1. cubic W (space group Im-3m), randomly distributed substitutional F on W sites, mean over directions with stationary atoms, 3.0 defects for every 100 sites of the host lattice: PBEsol + Kubo-Greenwood (remark: spin-orbit coupling, which is left out, would probably raise it; many defects may have changed form on relaxing) residual resistivity 40.1 μΩ cm, residual resistivity per defect concentration 13 μΩ cm per % of sites
2. cubic ScAl3 (space group Pm-3m), randomly distributed substitutional Ti on Sc sites, c = 12.0/100 per lattice site, or 48% relative to Sc sites only, static ions, directional average: r2SCAN + Kubo-Greenwood on PBEsol geometries (remark: the extrapolation to zero broadening is over 20% unsure) residual resistivity 17.2 μΩ cm, residual resistivity per defect concentration 1.4 μΩ cm per % of sites
3. cubic AlRu (space group Pm-3m), randomly distributed substitutional Sb on Al sites, c = 25.0/100 per lattice site, or 50% relative to Al sites only, static ions, directional average: r2SCAN + Kubo-Greenwood on PBEsol geometries (remark: the extrapolation to zero broadening is over 20% unsure) residual resistivity 31.0 μΩ cm, residual resistivity per defect concentration 1.2 μΩ cm per % of sites
4. hexagonal WC (space group P-6m2), randomly distributed substitutional Ru on W sites, c = 11.8/100 per lattice site, or 24% relative to W sites only, static ions, directional average: LDA + Kubo-Greenwood on PBEsol geometries residual resistivity 166 μΩ cm, residual resistivity per defect concentration 14 μΩ cm per % of sites
5. cubic Al (space group Fm-3m), randomly distributed substitutional Cu on Al sites, mean over directions with stationary atoms, 12.0 defects for every 100 sites of the host lattice: r2SCAN + Kubo-Greenwood on PBEsol geometries residual resistivity 7.3 μΩ cm, residual resistivity per defect concentration 0.61 μΩ cm per % of sites
6. cubic AlZr3 (space group Pm-3m), disorder due to antisite defects, long-range order parameter S = 0.74, with 1 fully ordered and 0 fully disordered, static lattice, directionally averaged: r2SCAN + Kubo-Greenwood on PBEsol geometries (remark: not checked against measurements) residual resistivity 122 μΩ cm
7. cubic LaAl2 (space group Fd-3m), randomly distributed La vacancies, c = 5.9/100 per lattice site, or 18% relative to La sites only, static ions, directional average: LDA + Kubo-Greenwood on PBEsol geometries residual resistivity 97.0 μΩ cm, residual resistivity per defect concentration 16 μΩ cm per % of sites
8. trigonal Al3Cu2 (space group P-3m1), randomly distributed substitutional Al on Cu sites, c = 6.0/100 per lattice site, or 15% relative to Cu sites only, static ions, directional average: r2SCAN + Kubo-Greenwood on PBEsol geometries (remark: a cell changed shape, which a film might not allow; it may no longer have this structure) residual resistivity 32.2 μΩ cm, residual resistivity per defect concentration 5.4 μΩ cm per % of sites
9. orthorhombic NiSi (space group Pnma), randomly distributed substitutional Cl on Si sites, c = 3.1/100 per lattice site, or 6% relative to Si sites only, static ions, directional average: LDA + Kubo-Greenwood on PBEsol geometries residual resistivity 79.6 μΩ cm, residual resistivity per defect concentration 25 μΩ cm per % of sites
10. amorphous phase of Ti60B15N25, static configuration from a melt quench: LDA + Kubo-Greenwood on PBEsol geometries (remark: the same calculation in r2SCAN missed its lab check on glasses; some light atoms bonded to each other; a learned potential made the glass) residual resistivity 213 μΩ cm
11. amorphous phase of Ti60W15N25, static configuration from a melt quench: LDA + Kubo-Greenwood on PBEsol geometries (remark: the same calculation in r2SCAN missed its lab check on glasses; a learned potential made the glass) residual resistivity 179 μΩ cm
12. cubic AlRh (space group Pm-3m), randomly distributed substitutional Ti on Al sites, c = 11.8/100 per lattice site, or 24% relative to Al sites only, static ions, directional average: r2SCAN + Kubo-Greenwood on PBEsol geometries residual resistivity 92.2 μΩ cm, residual resistivity per defect concentration 7.8 μΩ cm per % of sites
13. cubic TiN (space group Fm-3m), randomly distributed substitutional Ta on Ti sites, c = 12.0/100 per lattice site, or 24% relative to Ti sites only, static ions, directional average: PBEsol + Kubo-Greenwood (remark: spin-orbit coupling, which is left out, could raise it) residual resistivity 3.5 μΩ cm, residual resistivity per defect concentration 0.29 μΩ cm per % of sites
14. Ta (space group Im-3m), randomly placed Sb atoms on Ta sites, 12.0 per 100 lattice sites, atoms at rest, averaged over directions: r2SCAN + Kubo-Greenwood on PBEsol geometries residual resistivity 88.5 μΩ cm, residual resistivity per defect concentration 7.4 μΩ cm per % of sites
15. Mo (space group Im-3m), randomly placed I atoms on Mo sites, 6.0 per 100 lattice sites, atoms at rest, averaged over directions: LDA + Kubo-Greenwood on PBEsol geometries residual resistivity 47.4 μΩ cm, residual resistivity per defect concentration 7.9 μΩ cm per % of sites
16. amorphous phase of Ni36Al24N40, melt-quenched, collinear FM start, phonons neglected, parallel-resistor sum over the spin channels: PBEsol + Kubo-Greenwood (remark: this method missed its lab check on glasses; spin mixing could raise it; the true value may be far higher, owing to localization; functionals differ widely on it; some light atoms bonded to each other; its elements have begun to separate, so it may depend on the cell's size; not fully relaxed; a learned potential made the glass) residual resistivity 477 μΩ cm
17. amorphous phase of Mo36Si54O10, static configuration from a melt quench: LDA + Kubo-Greenwood on PBEsol geometries (remark: the same calculation in r2SCAN missed its lab check on glasses; the true value may be far higher, owing to localization; glasses richer in Si come out far too low; its elements have begun to separate, so it may depend on the cell's size; a learned potential made the glass) residual resistivity 315 μΩ cm
18. Cu (space group Fm-3m), randomly placed Ge atoms on Cu sites, 12.0 per 100 lattice sites, atoms at rest, averaged over directions: LDA + Kubo-Greenwood on PBEsol geometries residual resistivity 27.1 μΩ cm, residual resistivity per defect concentration 2.3 μΩ cm per % of sites
19. amorphous phase of Ta48Si12C40, static configuration from a melt quench: LDA + Kubo-Greenwood on PBEsol geometries (remark: the same calculation in r2SCAN missed its lab check on glasses; some light atoms bonded to each other; a learned potential made the glass) residual resistivity 204 μΩ cm
20. amorphous phase of Ti60N15O25, static configuration from a melt quench: LDA + Kubo-Greenwood on PBEsol geometries (remark: the same calculation in r2SCAN missed its lab check on glasses; a learned potential made the glass) residual resistivity 236 μΩ cm
21. cubic Rh (space group Fm-3m), randomly distributed substitutional Mo on Rh sites, mean over directions with stationary atoms, 5.8 defects for every 100 sites of the host lattice: PBEsol + Kubo-Greenwood residual resistivity 11.9 μΩ cm, residual resistivity per defect concentration 2.1 μΩ cm per % of sites
22. hexagonal Ru (space group P63/mmc), randomly distributed substitutional As on Ru sites, mean over directions with stationary atoms, 12.0 defects for every 100 sites of the host lattice: LDA + Kubo-Greenwood on PBEsol geometries residual resistivity 80.2 μΩ cm, residual resistivity per defect concentration 6.7 μΩ cm per % of sites
23. hexagonal Al3Zr4 (space group P6/mmm), randomly distributed Zr vacancies, defect concentration 6.2 per 100 sites overall, 11% on the Zr sublattice, FM starting configuration, frozen lattice, orientationally averaged, 1/ρ = 1/ρ_↑ + 1/ρ_↓: r2SCAN + Kubo-Greenwood on PBEsol geometries (remark: spin mixing could raise it; some moments ended antiparallel, which may not be the lowest order; many defects may have changed form on relaxing; this functional tends to overestimate metals' moments; relaxed without spin) residual resistivity 155 μΩ cm, residual resistivity per defect concentration 25 μΩ cm per % of sites
24. amorphous phase of Ru72W18C10, static configuration from a melt quench: LDA + Kubo-Greenwood on PBEsol geometries (remark: the same calculation in r2SCAN missed its lab check on glasses; one sample is partly crystalline; a learned potential made the glass) residual resistivity 107 μΩ cm